Simulation summary

Calculations on BaCaTe₂ (R3̄m) with HSE06 hybrid DFT yield a calculated direct gap Eg^dir of 2.94 eV and a calculated band-gap energy (incl. SOC) of 1.88 eV.